When Au2BaS2 (space group I41/amd, no. 141) is calculated with r²SCAN+rVV10, the mean phonon frequency ⟨ω⟩ for Ba atoms is 80 cm-1, the mean phonon frequency ⟨ω⟩ for Au atoms is 69 cm-1 and the mean phonon frequency ⟨ω⟩ for S atoms is 264 cm-1.
We ran r²SCAN + spin-orbit coupling on positive charge carriers (holes) in Mg5BaSi3 (space group Cmcm, no. 63) (remark: The undoped crystal's own electrons and holes change the coefficient by 10 μV/K or more up to 10¹⁹ per cm³ at 300 K, up to 10²⁰ at 600 K and up to 10²⁰ at 900 K, and the second set's often at heavier doping and lower temperature too. Those values, of which some even have their sign reversed, hang on the overlap, and on giving electrons and holes the same relaxation time. r2SCAN can close a real gap. HSE06 gives these bands a gap of 0.07 eV) and found that its maximum PF/τ at 300 K is 9.1 ×10¹⁰ W/(m K² s), its maximum PF/τ at 600 K is 24 ×10¹⁰ W/(m K² s) and its maximum PF/τ at 900 K is 39 ×10¹⁰ W/(m K² s).
We ran r²SCAN + spin-orbit coupling on positive charge carriers (holes) in NaH2AsO4·H2O (space group P21/m, no. 11) (remark: The holes are so heavy that they may hop rather than move in bands, which the calculation assumes) and found that its 300 K Seebeck coefficient when doped to 1e+18 carriers per cubic centimeter is 779 μV K⁻¹, its 300 K Seebeck coefficient when doped to 1e+19 carriers per cubic centimeter is 580 μV K⁻¹, its 300 K Seebeck coefficient when doped to 1e+20 carriers per cubic centimeter is 382 μV K⁻¹ and its 300 K Seebeck coefficient when doped to 1e+21 carriers per cubic centimeter is 187 μV K⁻¹.
When antiperovskite BiCa3N is calculated with r2SCAN, the hole Fröhlich coupling constant is 0.58 and the dimensionless Fröhlich coupling strength for conduction electrons is 0.61.
When Mg7Si8O24 (space group C2/m, no. 12) (temperature: 600 K) is calculated with r2SCAN, the median mean free path of heat carriers is 3.4 nm, the thermal-conductivity-weighted median phonon group velocity is 3.7 km s⁻¹ and the median heat-carrier lifetime is 0.94 ps.
We ran r2SCAN on BiTeO4 (space group Cc) and found that its stiffness coefficient c44 is 43.7 GPa, its stiffness coefficient c55 is 49.8 GPa, its stiffness coefficient c66 is 44.1 GPa, its stiffness coefficient c15 is -0.4 GPa, its stiffness coefficient c25 is -1.6 GPa and its stiffness coefficient c35 is 11.6 GPa.
We ran r2SCAN on La2MoO6 (space group P21/c) and found that its highest LO frequency of the IR-active modes is 705 cm-1.
When Cu2CrSe4 (space group I-42m) is calculated with r²SCAN+rVV10, the averaged Cu self-IFC is 115 N/m, the averaged Cr self-IFC is 340 N/m and the averaged Se self-IFC is 149 N/m.
We ran r²SCAN + spin-orbit coupling on electrons in RbCuPdSe5 (space group P21/m) (remark: The undoped crystal's own electrons and holes change the coefficient by 10 μV/K or more up to 10¹⁸ per cm³ at 900 K, and the second set's often at heavier doping and lower temperature too. Those values hang on the gap, and on giving electrons and holes the same relaxation time. r2SCAN usually makes a gap too narrow. HSE06 gives these bands a gap of 1.75 eV) and found that its 900 K Seebeck coefficient when doped to 1e+18 carriers per cubic centimeter is -520 μV K⁻¹, its 900 K Seebeck coefficient when doped to 1e+19 carriers per cubic centimeter is -510 μV K⁻¹, its 900 K Seebeck coefficient when doped to 1e+20 carriers per cubic centimeter is -317 μV K⁻¹ and its 900 K Seebeck coefficient when doped to 1e+21 carriers per cubic centimeter is -140 μV K⁻¹.
We ran r2SCAN on magnesium oxide (MgO) (space group Ibam, no. 72) (temperature: 600 K) and found that its 50% quantile of the κ_L-weighted phonon frequency distribution is 121 cm-1 and its 90% quantile of the κ_L-weighted phonon frequency distribution is 302 cm-1.
When BiSr4NTe (space group I4mm, no. 107) is calculated with r²SCAN and r²SCAN+rVV10, the optical dielectric constant is 7.22, the ionic part of the relative permittivity is 10.3, the n is 2.69, the birefringence is 0.110, the normal-incidence reflectivity from ε_∞ is 0.209 and the electronic polarizability is 35.4 Å³ per formula unit.
When positive charge carriers (holes) in CuAg2PO4 (space group P1, no. 1) is calculated with r²SCAN + spin-orbit coupling (remark: The undoped crystal's own electrons and holes change the coefficient by 10 μV/K or more up to 10¹⁹ per cm³ at 600 K and up to 10²⁰ at 900 K, and the second set's often at heavier doping and lower temperature too. Those values, of which some even have their sign reversed, hang on the gap, and on giving electrons and holes the same relaxation time. r2SCAN usually makes a gap too narrow. HSE06 gives these bands a gap of 1.60 eV), the maximum PF/τ at 300 K is 11 ×10¹⁰ W/(m K² s), the maximum PF/τ at 600 K is 23 ×10¹⁰ W/(m K² s) and the maximum PF/τ at 900 K is 27 ×10¹⁰ W/(m K² s).
We ran r²SCAN+U on MnBa2O4 (space group I4/mmm, no. 139) (temperature: 600 K) and found that its median phonon group velocity (heat-carrying modes, κ_max direction) is 2.1 km s⁻¹ and its median phonon lifetime (heat-carrying modes, κ_max direction) is 2.4 ps.
We ran r2SCAN on CaPd5 (space group P6/mmm) and found that its rms Fermi velocity is 0.45 ×10⁶ m/s, its ħω_ln is 10 meV, its coupling-weighted RMS phonon energy is 13 meV, its λ⟨ω²⟩ is 74 meV², its phonon energy at which the cumulative electron-phonon coupling λ(ω) reaches half its total is 10 meV and its ħω_max is 36 meV.
When GaLaSe2 (space group Cm, no. 8) is calculated with r²SCAN+rVV10, the root-mean-square displacement of La along one axis at 0 K is 0.035 Å, the root-mean-square displacement of Ga along one axis at 0 K is 0.048 Å and the root-mean-square displacement of Se along one axis at 0 K is 0.042 Å.
When Nd2Ta2O7Cl2 (space group C2/m) is calculated with r2SCAN, the averaged Nd self-IFC is 199 N/m, the averaged Ta self-IFC is 511 N/m, the averaged O self-IFC is 215 N/m and the averaged Cl self-IFC is 84 N/m.